Formula; Symmetry; System; Functional; Remark; Charge-state transition level (0/−1) referenced to the VBM [eV]; Charge-state transition level (−1/−3) referenced to the VBM [eV]
ordered Hf0.5Zr0.5O2; Pc; La_Hf-Sr_Hf complex, ordered alloy; PBE0; the host may rearrange around La_Hf–Sr_Hf(-1); 1.36; 1.77